Within r2SCAN, a freestanding NW (wire axis ∥ [100], D = 0.46 nm) of Ag (No. 225) (4 atoms per unit cell) (remark: this method missed its lab check on elements' work functions) is found to have a workfunction ϕ of 4.22 eV.
Within rev-vdW-DF2 on r2SCAN+rVV10 geometries, one Kr atom in a-SiO2 with OH:Si = 1:6 (Si36O75H6 cell) (bottleneck of one cell, ring = 7 Si + 7 O, d(bottleneck center–nearest atom) = 2.16 Å in the unperturbed host, guest–host d_min = 2.75 Å for Kr···O) (remark: not checked against measurements; the glass is a bond-switching model) is found to have an activation energy of permeability (peak of the lowest-barrier path across the glass, gas-phase reference) of 1.40 eV and a migration barrier from the lowest-energy site to the highest saddle point on the most favorable path through the glass of 1.73 eV.
A Ge atom (bonded to 2 Si at 2.41 to 2.53 Å and 1 Ge at 2.44 Å; 2.0 Å from the defect's centre; 5.8 Å into the Si0.75Ge0.25 from the interface) at a Si vacancy (charge 0; 4.8 Å into the Si0.75Ge0.25 from the interface) in a stack of SiO2 on Si0.75Ge0.25(001) strained to Si was studied in HSE06 (remark: one small model of the interface; the alloy is an ordered stand-in), where its ground-state intrinsic atomic orbital (IAO) charge on the germanium atom equals -0.09 e.
the N_O defect in a-In-Ga-O (In/Ga = 2/1) (O site originally coordinated by two Ga at 1.87 and 1.92 Å and one In at 2.24 Å) was studied in r2SCAN (remark: a learned potential made the glass; not checked against measurements, and a related check on crystals missed; a single hole may be bound too weakly; one site in one model; may include the glass's own relaxation), where its (0/1+) level's depth below the conduction band minimum equals -0.36 eV, its (1-/0) level's depth below the conduction band minimum equals 0.55 eV, its (0/1+) level relative to the valence band maximum equals 1.80 eV and its (1-/0) level relative to the valence band maximum equals 0.89 eV.
Within r2SCAN, cobalt at the tantalum position (CoTa) in TaC (No. 225) (element-rich limits at μ_i = μ_i(pure element) or where a vacancy formation energy reaches zero, other compounds neglected) (remark: not checked against measurements) is found to have an E_sol(Co), Ta-rich, μ_Co = E_bulk(Co) of 2.23 eV and an E_sol(Co), C-rich, μ_Co = E_bulk(Co) of 1.60 eV.
a single Co adatom on bare β-Si3N4(0001) (unreacted with the surface) was studied in r2SCAN+rVV10 (remark: this method missed its lab check; the surface is metastable, as it has a lower form), where its adatom adsorption energy vs. free atom, sign chosen so that positive means bound equals 4.59 eV.
the gas-phase electron-impact dissociative ionization SiCl2Br + e⁻ → Cl⁺ + SiClBr + 2e⁻ was studied in B2GP-PLYP-D3(BJ)//ωB97X-D3(BJ) (remark: not checked against measurements), where its thermochemical threshold at 0 K equals 15.74 eV.
the reaction Ru(C6H6)(tmm)(g) + 11/2 O2(g) → Ru(s) + C6H6(g) + 4 CO2(g) + 3 H2O(g) (tmm: trimethylenemethane) was studied in optB88-vdW//rev-vdW-DF2 (remark: this method missed its lab check, putting depositions too far uphill), where its electronic reaction energy ΔE_r equals -24.68 eV, its Gibbs reaction energy at 200 °C, all gases at 1 bar each equals -25.44 eV, its Gibbs reaction energy at 300 °C, all gases at 1 bar each equals -25.63 eV and its Gibbs reaction energy at 400 °C, all gases at 1 bar each equals -25.82 eV.
Within B3LYP-D4/C-PCM, the sixth transition state in the aqueous cleavage of the Si-N bond of Si(NH2)3-N(SiH3)2 (a cluster model of silicon nitride) by HF with HCl (3 further explicit waters, etchant at 1 mol/L, its parts already together, associative path; at this point: Si-N breaks) is found to have a Si–N(leaving group) distance of 2.451 Å and a modulus of the imaginary frequency ω_i of 97 cm-1.
the Br⁻ + SiClBrI⁺ ion-pair channel of gas-phase SiClBr2I under electron impact was studied in r2SCAN-D4//ωB97X-D3(BJ) (remark: not checked against measurements), where its thermochemical threshold at 0 K equals 7.94 eV.
Within HSE06 on r2SCAN geometries, an O atom (bonded to 3 In and 1 Zn; 3.83 Å from the defect) at interstitial H (charge -1; as H on metal; nearest metals Zn at 1.6 Å, In at 2.1 Å, In at 2.9 Å, In at 3.0 Å and In at 3.1 Å) in amorphous InGaZnO_x (In/Ga/Zn molar ratio 4/2/3) (remark: such values missed their lab check; a learned potential made the glass; usually not the lowest form at this charge) is found to have a C_Q(¹⁷O) of 2.82 MHz.
Within r2SCAN-D4/SMD//B3LYP-D4 with no outer waters, the aqueous conversion of [Zn(H2NSO3)(H2O)5]⁺ (octahedral, singlet, ligand bound by 1 amide N) to [Zn(H2NSO3)(H2O)4]⁺ (trigonal bipyramidal, singlet, ligand bound by 1 amide N) (balanced by liquid water; ligand, in any protonation state: sulfamate) (remark: not checked against measurements) is found to have a standard-state Gibbs free energy change (25 °C) of 16.3 kJ mol⁻¹.
Within a collision-limit estimate on ωB97M-V//PBE0-D3(BJ), the gas-phase reaction BiH2 → BiH + H (remark: not checked against measurements; spin-orbit coupling is treated only roughly) is found to have a log10(k∞,max/s⁻¹) at 200 °C of -7.5, a log10(k∞,max/s⁻¹) at 300 °C of -3.6 and a log10(k∞,max/s⁻¹) at 400 °C of -0.8.
the insertion reaction NbBr5 + SiCl2 → Nb(SiBrCl2)Br4 in the gas phase was studied in r2SCAN-D4//ωB97X-D3(BJ) (remark: the same calculation in ωB97M-V missed its lab check on transition metals' reaction enthalpies), where its molar reaction enthalpy Δ_rH at T = 298 K equals -138.2 kJ mol⁻¹.
Within r2SCAN+SOC, NaZnSb (P4/nmm) (r2SCAN structure) (remark: its Fermi surface is small, so slight doping could change this greatly; it has a gap, or nearly one, in some functional, so may be no metal) is found to have a ρ₀λ product along a (constant mean free path approximation) of 115 ×10⁻¹⁶ Ω m², a ρλ along the c axis at constant λ of 633 ×10⁻¹⁶ Ω m² and a ρλ (constant λ, from direction-averaged σ) of 158 ×10⁻¹⁶ Ω m².
Within RPBE//r2SCAN+rVV10, the removal of one surface atom as HfF4(g) on restructured bare (001) surface of monoclinic HfO2 following uptake of 17.1 HF per nm² (1.05 nm² surface cell) (remark: not checked against measurements; a rebuilt layer, which a real surface needn't reach; an upper bound) is found to have a lowest removal energy found among the sites, with any ligands supplied by the surface of 1.16 eV.
Within scalar-relativistic MP2, an isolated pair of neutral As and Sr atoms (lowest electronic state found, relative to the separate atoms) (remark: not checked against measurements) is found to have an interatomic potential at 1.5 Å of 22.32 eV, an interatomic potential at 1.6 Å of 15.31 eV, an interatomic potential at 1.8 Å of 7.177 eV, an interatomic potential at 2 Å of 2.856 eV, an interatomic potential at 2.2 Å of 0.877 eV and an interatomic potential at 2.4 Å of -0.042 eV.
The reaction Si-O-H* + HfCl4 → Si-O-HfCl3* + HCl (next cycle's ligand exchange; following O-H* + SiCl4 → O-SiCl3* + HCl and then O-SiCl3* + H2O → O-SiCl2(OH)* + HCl and then O-SiCl2(OH)* + H2O → O-SiCl(OH)2* + HCl and then O-SiCl(OH)2* + H2O → O-Si(OH)3* + HCl; the grafted Si is bonded to one O of the surface) on α-cristobalite SiO2(101) with 4.9 single silanols per nm² (1.63 nm² cell) was studied in r2SCAN+rVV10, where its Bader charge on the reacting O atom in the transition state equals -1.49 e, its Bader charge on the reacting H atom in the transition state equals 0.44 e, its Bader charge on the reacting Hf atom in the transition state equals 2.55 e and its Bader charge on the reacting Cl atom in the transition state equals -0.46 e.
Hydrogen diffusing interstitially in Zr (No. 194) (slowest diffusion direction, almost isotropic, tunneling neglected) was studied in RPBE + harmonic transition-state theory on rescaled r2SCAN geometries and vibrations (remark: the same calculation in r2SCAN missed its lab check on activation energies), where its log₁₀[D(100 °C)/(m² s⁻¹)] equals -11.7, its log₁₀[D(400 °C)/(m² s⁻¹)] equals -9.3, its log₁₀[D(800 °C)/(m² s⁻¹)] equals -8.2, its activation energy for diffusion from the Arrhenius slope at 400 °C equals 0.40 eV and its log₁₀[D₀/(m² s⁻¹)] at 400 °C equals -6.2.
a MgO/BeO superlattice (rock salt, (001) orientation) (stacking: 7/1 cation planes, applied stress: none, space group: P21) was studied in r2SCAN+rVV10 (remark: not checked against measurements; functionals give different space groups), where its O-projected weight of the valence band edge equals 0.97, its O character of the CBM equals 0.50, its Mg character of the CBM equals 0.39 and its Be character of the CBM equals 0.11.
Within ωB97X-D3(BJ), the gas-phase reaction Si(CH3)3(NHSi(CH3)3) + cyclo[NHSiH2NHSiH2] → Si(CH3)3(cyclo[NSiH2NHSiH2]) + Si(CH3)3(NH2) (second reactant: a molecular model of a silazane ring of two Si; surface modeled: silicon nitride) (remark: a structure keeps a stray imaginary mode) is found to have a d(H–N) of the reacting bond in the second reactant of 1.00 Å and a Mayer bond order (MBO) of the reactive H–N bond in the second reactant of 0.96.
Within scalar-relativistic PBE0, a neutral S atom interacting with a neutral Rb atom in vacuum (most stable electronic state found, E = 0 for the dissociated atoms) (remark: not checked against measurements) is found to have an interatomic potential at 0.5 Å of 1176.7 eV, an interatomic potential at 0.6 Å of 663.5 eV, an interatomic potential at 0.7 Å of 409.8 eV, an interatomic potential at 0.8 Å of 269.9 eV, an interatomic potential at 0.9 Å of 181.7 eV and an interatomic potential at 1 Å of 121.9 eV.
gaseous SnF(OH) (name: fluoro(hydroxo)tin) was studied in PBE0-D3(BJ)//ωB97X-D3(BJ) (remark: not checked against measurements), where its IP_vert equals 10.50 eV, its adiabatic ionization potential equals 10.09 eV, its vertical electron affinity equals 0.64 eV, its adiabatic EA equals 0.82 eV and its VDE of the anion equals 0.93 eV.
Na single atom on a free-standing 1H-TaS2 monolayer with a single O-for-S substitution in the top S layer was studied in rev-vdW-DF2 (remark: not checked against measurements), where its out-of-plane diffusion barrier across the sheet from the top side, from the landing site equals 5.09 eV and its through-layer migration barrier for an atom landing on the lower face, relative to its landing site equals 4.95 eV.